Simulation summary

interstitial H near the interface of nitrided SiO2 on 4H-SiC(11-20), 1.4 Å into the amorphous SiO2 from interface 1, bonded to 1 N at charge +1, bonded to 1 Si at charge -1; HISS (remark: one site in one model; one charge is only metastable; the H stays a proton, with its electrons on the stack's own atoms; its depth differs with its charge; the same calculation in HSE06 missed its lab check); transition level above valence band of 4H-SiC (+1/0): 3.87 eV